Computed values

| Compound | Symmetry | Theory | Result |
|---|---|---|---|
| Y2Sc2Cu4O4TeSe3 | I4mm | DFT (r2SCAN) | mass per unit volume 6.101 g/cm³; average nearest-neighbour interatomic distance 2.334 angstrom; unit-cell edge length a 5.388 angstrom; c lattice constant 17.82 angstrom; mean bond length at the Se site for 4-fold coordination 2.514 angstrom; mean bond length at the Te site for 4-fold coordination 2.616 angstrom |
| Ba3Mg3Au6Zn2Cd | C2 | DFT (r2SCAN) | mass per unit volume 8.650 g/cm³; average nearest-neighbour interatomic distance 2.856 angstrom; unit-cell edge length a 6.299 angstrom; unit-cell parameter b 18.76 angstrom; c lattice constant 6.953 angstrom; angle between the a and c axes of the conventional cell 116.8 deg |
| KNaCuS$_2$ | #36 | DFT (r2SCAN) | mass per unit volume 2.864 g/cm³; average nearest-neighbour interatomic distance 2.600 angstrom; unit-cell edge length a 3.495 angstrom; unit-cell parameter b 11.31 angstrom; c lattice constant 11.14 angstrom; mean bond length at the Cu site for 4-fold coordination 2.332 angstrom |
| ordered Zr$_{0.75}$Ti$_{0.25}$NH | #107 | DFT (r2SCAN) | mass per unit volume 4.715 g/cm³; average nearest-neighbour interatomic distance 2.132 angstrom; unit-cell edge length a 5.191 angstrom; c lattice constant 9.974 angstrom; mean bond length at the Zr site for 8-fold coordination 2.232 angstrom; mean bond length at the Ti site for 8-fold coordination 2.226 angstrom |